Q: What does r2SCAN+rVV10//rev-vdW-DF2 give for an adlayer of CN on Al/Ni-terminated NiAl(110) (0.94 nm² cell) (remark: not checked against measurements; at best metastable in rev-vdW-DF2; lies above a mixture of thinner and denser layers in rev-vdW-DF2; may be far too high, as forms that rebuild the surface were set aside)?
A: The Ē_f per adsorbate (θ = 11.7 nm⁻², zero of energy: CH₄(g), NH₃(g), H₂(g)) is 3.39 eV.

Task: estimate the GGA-PBEsol result for Zn diffusion along the Σ5 (310)[001] symmetric tilt grain boundary in fcc Cu (remark: the same calculation in r2SCAN missed its lab check; may depend on the cell's width).
Answer: migration energy of the Zn interstitial or interstitialcy along [13̄0] 0.83 eV

Q: What does r²SCAN give for Ti_Al–V_Al defect complex in orthorhombic TiAl₂ [Cmmm] (axes labelled so that a is shorter than b) (remark: not checked against measurements; uses lower magnetic states in which it wasn't relaxed)?
A: The migration volume along a is 2.3 Å³, the Vineyard attempt frequency along a is 6.9 THz and the magnitude of the imaginary frequency at the saddle point for migration along a is 4.9 THz.

Task: estimate the r2SCAN+rVV10 result for CaTiO₃ (perovskite) with vacancy concentrations of 1/8 V_Ca and 1/8 V_O per formula unit (stress-free P1 structure, lowest-energy arrangement identified) (remark: not checked against measurements; functionals give different space groups).
Answer: effective coordination number (ECoN) of Ti 5.4, maximum titanium offset with respect to its site in the ideal structure 0.23 Å and maximum oxygen offset with respect to its site in the ideal structure 0.70 Å

Task: estimate the HSE06 result for free-standing 2H-MoS₂ monolayer with Sc at the Mo site (remark: may be a broken-symmetry spin state; such sites, shapes and spins missed their lab check).
Answer: total spin magnetization for charge state 0 1 μ_B and total spin magnetization for charge state -1 0.0 μ_B

Task: estimate the RPBE + a Boltzmann size-effect model result for D023 ZrAl₃ (averaged over crystallographic orientations, no grain boundaries, Fuchs-Sondheimer p = 0, Strukturbericht D0₂₃) (remark: not checked against measurements; its bulk resistivity comes from a calculation that missed its lab check).
Answer: resistivity at 295 K for a film thickness of 5 nm 32.0 uOhm cm, resistivity at 295 K for a film thickness of 10 nm 22.6 uOhm cm, resistivity at 295 K for a film thickness of 20 nm 17.3 uOhm cm and resistivity at 295 K for a film thickness of 50 nm 14.0 uOhm cm

Task: estimate the HSE06 result for Be migration by the interstitial mechanism in HfZrO4 [Pc] (an ordered alloy, path: the lowest for long-range travel along one line, charge +2) (remark: a rival form or path lies close; not checked against measurements).
Answer: volume of migration, defined as +∂E_m/∂p -0.2 Å³, rate of change of the diffusion barrier with equibiaxial tensile strain in the (001) plane 4 meV/% and strain derivative of the migration barrier for uniaxial stress along [100] (tensile strain positive) 11 meV/%

Q: What does RPBE ΔSCF on r2SCAN+rVV10 geometries give for a surface W atom (bonded to H and 10 W, and to B of the adsorbate; level with the adsorbate-free surface's top heavy atom; one of 2 alike) beside reacted B2H6 (split into BH3 (on W), BH2 (on W) and H (on W)) on bare W(110) (coverage 0.88 per nm²) (remark: its lab check passed, but had no case like this; other products may be lower)?
A: The W 4f7/2 core-electron binding energy (CEBE) from E_F on a scale anchored to one measured line is 31.14 eV and the W 4f7/2 CLS relative to the substrate component is -0.25 eV.

Q: What does PBEsol on r2SCAN+rVV10 geometries give for a shorted SrRuO₃(001)/BaTiO₃(001)/SrRuO₃(001) MFM stack (tetragonal P4mm ferroelectric, RuO₂ electrode termination) (t_FE = 25 cation layers, BaO-terminated, cubic perovskite SrRuO₃ strained to the FE lattice, sharp interfaces, single domain) (remark: the same calculation in HSE06 missed its lab check; sensitive to spin; a band edge is near the Fermi level in r2SCAN+rVV10, so carriers may spill into the film)?
A: The E_C − E_F at the interface that the polarisation points away from is 0.84 eV, the Schottky barrier for electrons Φ_Bn (P toward the contact) is 0.02 eV, the hole Schottky barrier height with polarization pointing away from the interface is 0.97 eV and the hole injection barrier at the electrode to which the polarization points is 1.79 eV.

Q: What does DD-PBE0 on HSE06 geometries give for Cr at the Si position in 4H-SiC (4H polytype, charge +1, spin 1/2, on the hexagonal site of Si, about C1 symmetry, nucleus: Si with 4 C at 1.87 to 1.91 Å, 3.1 Å from the atom with the most spin, the higher in isotropic coupling's size of 2 such) (remark: the isotropic part lacks core polarization)?
A: The ²⁹Si isotropic hyperfine coupling constant is -16.5 MHz and the anisotropic ²⁹Si hyperfine constant b (A∥ = a + 2b) is -2.22 MHz.

Q: What does PW6B95-D3(BJ)//ωB97X-D3(BJ) give for the reactant complex of the gas-phase reaction MoCl5 + Si(OH)(NH2)3 → Mo(OSi(NH2)3)Cl4 + HCl (doublet; second reactant: a molecular model of a silanol on nitride; surface modeled: silicon nitride) (remark: not checked against measurements)?
A: The enthalpy change from the free reactants at 298 K is -79.0 kJ mol⁻¹.

Task: estimate the rev-vdW-DF2 result for substitutional O at a site 4.3 Å below the Rh(111) surface (relaxed O position: off-site).
Answer: h_O above the clean-surface top atomic plane -4.65 Å, displacement Δr of O from its nominal lattice site 1.03 Å, r(O–nearest Rh) 2.00 Å, Bader net atomic charge Q(O) -0.75 e and largest atomic displacement in the host lattice 0.07 Å

Q: What does rev-vdW-DF2//r2SCAN+rVV10 give for the ligand transfer O* + SO2Cl2 → O-SO2Cl* + Cl*, which hands Cl to a top Ga atom (originally bonded to 3 O) on bare (010) face of beta-phase Ga₂O₃ (1.37 nm² surface cell) (remark: not checked against measurements; the surface is metastable, as it has a lower form)?
A: The E(TS) − E(adsorbed state) is 0.33 eV, the E_TS − E_separated reactants is -0.44 eV, the reverse reaction barrier is 2.77 eV and the maximum energy climb along the reaction path, from any state to a later one is 0.33 eV.

Q: What does RPBE//rev-vdW-DF2 give for AlH2Cl adsorbed on Ir(111) (remark: the same calculation in rev-vdW-DF2 missed its lab check; a bond is so stretched that an adsorbate may be little more than its pieces)?
A: The adsorption energy E_ads (negative = bound) is -3.46 eV and the formation energy, ΔE_form, using solid Al, HCl gas and H₂ gas as references is -3.67 eV.

Q: What does scalar-relativistic r2SCAN give for an isolated system of one neutral nickel atom and one neutral rhenium atom (lowest-lying electronic state obtained)?
A: The ΔE from the lowest to the next-lowest electronic configuration found at R = 0.35 Å is 0.83 eV, the ΔE from the lowest to the next-lowest electronic configuration found at R = 0.4 Å is 0.49 eV, the ΔE from the lowest to the next-lowest electronic configuration found at R = 0.45 Å is 0.11 eV, the ΔE from the lowest to the next-lowest electronic configuration found at R = 0.5 Å is 0.49 eV, the ΔE from the lowest to the next-lowest electronic configuration found at R = 0.7 Å is 0.52 eV and the ΔE from the lowest to the next-lowest electronic configuration found at R = 0.8 Å is 0.48 eV.

Task: estimate the PBEsol on rescaled r2SCAN geometries result for a freestanding [110]-oriented nanowire, 1.65 nm in diameter, of tetragonal MoSi₂ [I4/mmm] (wire stoichiometry Mo₂₄Si₄₈, 72 atoms in the 1D unit cell) (remark: not checked against measurements).
Answer: energy per atom relative to the bulk crystal at 0 K 0.535 eV per atom and excess energy normalized by the nominal surface area at 0 K 2.65 J/m^2